amorphous SiCN:H with a hydrogen content of 39 at.% (simulation cell Si36N22C28H54), reaction Si-CH3 + NH3 → Si-NH2 + CH4 of one molecule with one Si-CH3 bond, at one 1.85 Å bond picked for a low product, with the attacked Si bonded to 2 N and 2 C, and the leaving C to 3 H and 1 Si at angles of 108°, 110° and 114° to the bond
functional: PBE0-D3(BJ) on r2SCAN+rVV10 geometries
remark: the glass is a bond-switching model
calculated Eg(Γ) before the molecule arrives: 5.67 eV
calculated Γ-point electronic gap of the cell in the initial state (molecule in place, not yet reacted): 5.70 eV
calculated Γ-point band gap of the cell at the transition state: 5.43 eV
calculated zone-centre energy gap of the cell at the product geometry: 5.60 eV

silicon-rich amorphous SiN:H containing 13 at.% hydrogen (modeled as Si52N56H16), reaction Si-N + HF → Si-F + H-N of one molecule with one Si-N bond, at one 1.79 Å bond picked for a low product, with the attacked Si bonded to 3 N and 1 Si, and the leaving N to 3 Si at angles of 111° and 128° to the bond
functional: PBE0-D3(BJ) on r2SCAN+rVV10 geometries
remark: the glass is a bond-switching model; the highest of 2 saddles
calculated Γ-point band gap of the cell at the transition state: 4.11 eV

amorphous SiBCN with 8% H (modelled as Si28B24N54C8H10), reaction Si-N + NH3 → Si-NH2 + H-N of one molecule with one Si-N bond, at one 1.74 Å bond picked as typical, with the attacked Si bonded to 4 N, and the leaving N to 1 B and 2 Si at angles of 116° and 121° to the bond
functional: PBE0-D3(BJ) on r2SCAN+rVV10 geometries
remark: the glass is a bond-switching model; this glass's gap and easiest reactions may be those of defects; the attacked bond doesn't fully break
calculated Γ-point band gap of the cell at the transition state: 4.19 eV
calculated zone-centre energy gap of the cell at the product geometry: 4.08 eV

amorphous HfSiO4, reaction Si-O + H2O → Si-OH + H-O of one molecule with one Si-O bond, at one 1.61 Å bond picked as typical, with the attacked Si bonded to 4 O, and the leaving O to 1 Si and 2 Hf at angles of 96° and 159° to the bond
functional: PBE0-D3(BJ) on r2SCAN+rVV10 geometries
remark: a learned potential made the glass
calculated Eg(Γ) before the molecule arrives: 6.72 eV
calculated Γ-point electronic gap of the cell in the initial state (molecule in place, not yet reacted): 6.55 eV

amorphous SiCN:H with a hydrogen content of 21 at.% (simulation cell Si46N32C26H28), reaction Si-N + NH3 → Si-NH2 + H-N of one molecule with one Si-N bond, at one 1.81 Å bond picked as typical, with the attacked Si bonded to 3 N and 1 C, and the leaving N to 3 Si at angles of 113° and 121° to the bond
functional: PBE0-D3(BJ) on r2SCAN+rVV10 geometries
remark: the glass is a bond-switching model; this glass's gap and easiest reactions may be those of defects
calculated Eg(Γ) before the molecule arrives: 4.64 eV
calculated Γ-point electronic gap of the cell in the initial state (molecule in place, not yet reacted): 4.69 eV
calculated zone-centre energy gap of the cell at the product geometry: 4.54 eV

a-Al2O3, reaction Al-O + H2 → Al-H + H-O of one molecule with one Al-O bond, at one 1.79 Å bond picked as typical, with the attacked Al bonded to 5 O, and the leaving O to 3 Al at angles of 121° and 129° to the bond
functional: PBE0-D3(BJ) on r2SCAN+rVV10 geometries
remark: a learned potential made the glass
calculated Eg(Γ) before the molecule arrives: 6.29 eV
calculated Γ-point electronic gap of the cell in the initial state (molecule in place, not yet reacted): 6.40 eV

amorphous ZrO2, reaction Zr-O + H2 → Zr-H + H-O of one molecule with one Zr-O bond, at one 2.16 Å bond picked for a low product, with the attacked Zr bonded to 6 O, and the leaving O to 3 Zr at angles of 101° and 102° to the bond
functional: PBE0-D3(BJ) on r2SCAN+rVV10 geometries
remark: a learned potential made the glass
calculated Eg(Γ) before the molecule arrives: 5.95 eV
calculated Γ-point electronic gap of the cell in the initial state (molecule in place, not yet reacted): 5.84 eV

porous organosilica glass (SiCOH) with Me/Si = 2/3 (simulation cell: Si27C18O45H54), reaction Si-O + HF → Si-F + H-O of one molecule with one Si-O bond, at one 1.62 Å bond picked as typical, with the attacked Si bonded to 3 O and 1 C, and the leaving O to 2 Si at an angle of 139° to the bond
functional: r2SCAN+rVV10
remark: the glass is a bond-switching model; the highest of 2 saddles
calculated Γ-point band gap of the cell at the transition state: 5.96 eV

organosilicate glass (SiCOH) with one methyl group to three Si (modelled as Si30C10O55H30), reaction Si-O + NH3 → Si-NH2 + H-O of one molecule with one Si-O bond, at one 1.61 Å bond picked as typical, with the attacked Si bonded to 4 O, and the leaving O to 2 Si at an angle of 132° to the bond
functional: PBE0-D3(BJ) on r2SCAN+rVV10 geometries
remark: the glass is a bond-switching model
calculated Eg(Γ) before the molecule arrives: 8.00 eV
calculated Γ-point electronic gap of the cell in the initial state (molecule in place, not yet reacted): 6.48 eV
calculated Γ-point band gap of the cell at the transition state: 7.11 eV
calculated zone-centre energy gap of the cell at the product geometry: 7.60 eV

fluorosilicate glass (SiOF) with 7% F (modelled as Si36F8O68), reaction Si-O + H2 → Si-H + H-O of one molecule with one Si-O bond, at one 1.63 Å bond picked for a low product, with the attacked Si bonded to 4 O, and the leaving O to 2 Si at an angle of 123° to the bond
functional: PBE0-D3(BJ) on r2SCAN+rVV10 geometries
remark: the glass is a bond-switching model
calculated Eg(Γ) before the molecule arrives: 8.41 eV
calculated Γ-point electronic gap of the cell in the initial state (molecule in place, not yet reacted): 8.46 eV
calculated Γ-point band gap of the cell at the transition state: 8.26 eV
calculated zone-centre energy gap of the cell at the product geometry: 8.25 eV

non-crystalline SiO2 with 1 mol of OH per 6 mol of Si (simulation cell Si36O75H6), reaction Si-OH + HF → Si-F + H2O of one molecule with one Si-OH bond, at one 1.62 Å bond picked for a low transition state, with the attacked Si bonded to 4 O, and the leaving O to 1 H and 1 Si at an angle of 118° to the bond
functional: r2SCAN+rVV10
remark: the glass is a bond-switching model
calculated Eg(Γ) before the molecule arrives: 6.28 eV
calculated Γ-point electronic gap of the cell in the initial state (molecule in place, not yet reacted): 6.23 eV
calculated zone-centre energy gap of the cell at the product geometry: 6.32 eV

amorphous Si3N4, reaction Si-N + HCl → Si-Cl + H-N of one molecule with one Si-N bond, at one 1.8 Å bond picked as typical, with the attacked Si bonded to 4 N, and the leaving N to 3 Si at angles of 100° and 135° to the bond
functional: r2SCAN+rVV10
remark: a learned potential made the glass
calculated Eg(Γ) before the molecule arrives: 3.42 eV